Computed values

PBE0-D3(BJ)//ωB97X-D3(BJ) predicts that the gas-phase dissociative electron attachment e⁻ + MoMeF2 → MoF2 + CH3⁻ (remark: not checked against measurements) has a thermochemical threshold E_th(0 K) of 2.69 eV. B2GP-PLYP-D3(BJ)//ωB97X-D3(BJ) gives the gas-phase dissociative ionization e⁻ + AcOEt → OAc + C2H5⁺ + 2 e⁻ (parent molecule: ethyl acetate) (remark: this method's mean absolute error is over its lab check's limit) a thermochemical threshold E_th(0 K) of 11.76 eV. PBE0-D3(BJ)//ωB97X-D3(BJ) gives the gas-phase dissociative ionization e⁻ + SnH3(vinyl) → SnH2(vinyl)⁺ + H + 2 e⁻ (remark: not checked against measurements) a thermochemical threshold E_th(0 K) of 10.06 eV. PBE0-D3(BJ)//ωB97X-D3(BJ) predicts that the gas-phase dissociative ionization e⁻ + SiHMe2 → SiMe2⁺ + H + 2 e⁻ (remark: not checked against measurements) has a thermochemical threshold E_th(0 K) of 10.45 eV. PBE0-D3(BJ)//ωB97X-D3(BJ) gives the gas-phase dissociative ionization e⁻ + AlF2Cl → AlFCl + F⁺ + 2 e⁻ (remark: not checked against measurements) a thermochemical threshold E_th(0 K) of 23.77 eV. PBE0-D3(BJ)//ωB97X-D3(BJ) predicts that the gas-phase dissociative ionization e⁻ + TiCpH3 → TiCpH2⁺ (rearranged) + H + 2 e⁻ (remark: not checked against measurements) has a thermochemical threshold E_th(0 K) of 8.49 eV. r²SCAN-D4//ωB97X-D3(BJ) gives dissociative ionization of gaseous CHClBrI into CHBrI + Cl⁺ + 2 e⁻ by electron impact a thermochemical threshold E_th(0 K) of 16.01 eV. B2GP-PLYP-D3(BJ)//ωB97X-D3(BJ) predicts that dissociative ionization of gas-phase NbI2 by electron impact to give NbI⁺ + I + 2e⁻ (remark: not checked against measurements; includes a large, rough spin-orbit shift) has a thermochemical threshold E_th(0 K) of 10.59 eV. r²SCAN-D4//ωB97X-D3(BJ) gives dissociative ionization of gas-phase BH2Br by electron impact to give BH2⁺ + Br + 2e⁻ (remark: not checked against measurements) a thermochemical threshold E_th(0 K) of 13.04 eV. B2GP-PLYP-D3(BJ)//ωB97X-D3(BJ) gives the gas-phase ion-pair formation e⁻ + nBuSH → nBu⁺ (rearranged) + SH⁻ + e⁻ (parent molecule: 1-butanethiol) (remark: not checked against measurements) a thermochemical threshold E_th(0 K) of 7.91 eV. PBE0-D3(BJ)//ωB97X-D3(BJ) gives the gas-phase dissociative electron attachment e⁻ + GeHEt → GeH⁻ + C2H5 (remark: not checked against measurements) a thermochemical threshold E_th(0 K) of 1.24 eV. ωB97M-V//ωB97X-D3(BJ) gives the gas-phase dissociative electron attachment e⁻ + TaO(OMe) → TaO + OCH3⁻ (remark: not checked against measurements; spin-contaminated) a thermochemical threshold E_th(0 K) of 3.08 eV. B2GP-PLYP-D3(BJ)//ωB97X-D3(BJ) gives the gas-phase dissociative ionization e⁻ + MoBr(CO) → Mo(CO)⁺ + Br + 2 e⁻ (remark: not checked against measurements) a thermochemical threshold E_th(0 K) of 10.54 eV. r²SCAN-D4//ωB97X-D3(BJ) gives the gas-phase dissociative ionization e⁻ + Ta(NEt)I3 → Ta(NEt)I2 + I⁺ + 2 e⁻ (remark: not checked against measurements; includes a large, rough spin-orbit shift) a thermochemical threshold E_th(0 K) of 13.89 eV. r²SCAN-D4//ωB97X-D3(BJ) predicts that the formation of the NO2⁺/Cl⁻ ion pair in electron collisions with free ClNO2 molecules (remark: not checked against measurements) has a thermochemical threshold E_th(0 K) of 7.66 eV. r²SCAN-D4//ωB97X-D3(BJ) predicts that the formation of the SiH2Cl⁺/I⁻ ion pair in electron collisions with free SiH2ClI molecules (remark: not checked against measurements) has a thermochemical threshold E_th(0 K) of 8.10 eV.